Simulation summary

Task: estimate the PBE0 result for Ge on Al's site next to Hf on Al's site in alpha-Al2O3 (R-3c) (remark: some electrons of Ge_Al–Hf_Al(-4) may be the host's own; Ge_Al–Hf_Al(-4) may not be converged; the host may rearrange around Ge_Al–Hf_Al(-4)).
Answer: (2−/4−) charge transition level above the VBM 8.47 eV